DFT results

crystal & symmetry & case & theory & remark & result \\
\hline
AgAu5Al & P4/mmm & (112) slab & RPBE & - & adsorption energy of CO by RPBE -0.25 eV \\
MgPt & P4/mmm & (101) slab & RPBE & - & adsorption energy of CO by RPBE -1.139 eV \\
LaCu2Sb2 & Cmcm & - & RPBE & - & adsorption energy of CO by RPBE -0.67 eV; adsorption energy of H less that of CO by RPBE 0.38 eV \\
L12 Cu3Au & Pm-3m & (111) surface & RPBE & - & adsorption energy of CO by RPBE -0.43 eV; adsorption energy of COOH by RPBE 0.11 eV; adsorption energy of CO less that of COOH by RPBE -0.54 eV \\
NaPb4Se5 & Immm & - & RPBE & relaxed again to a volume 9% larger than its try's & adsorption energy of CO by RPBE -0.09 eV \\
CePd7Au4 & P-1 & (001) surface & RPBE & - & adsorption energy of CO by RPBE -0.94 eV; adsorption energy of COOH by RPBE 0.08 eV; adsorption energy of CO less that of COOH by RPBE -1.02 eV \\
Pm3Au5 & Cmcm & (110) slab & RPBE & - & adsorption energy of CO by RPBE -0.43 eV \\
La2Ru3Ge5 & Ibam & (101) slab & RPBE & - & adsorption energy of CO by RPBE -2.06 eV \\
Sr2Ir3O8 & C2/m & (100) slab & RPBE & - & adsorption energy of CO by RPBE -1.062 eV \\
Ag4ZnGa & Pnma & - & RPBE & relaxed again to a volume 8% larger than its try's & adsorption energy of CO by RPBE -0.10 eV; adsorption energy of COOH by RPBE 0.22 eV; adsorption energy of CO less that of COOH by RPBE -0.32 eV \\
Y3Pd2Au3 & P-62m & (11-21) slab & RPBE & - & adsorption energy of CO by RPBE -0.71 eV \\
Mg2Ir5AlB2 & P4/mbm & (110) slab & RPBE & - & adsorption energy of CO by RPBE -1.81 eV \\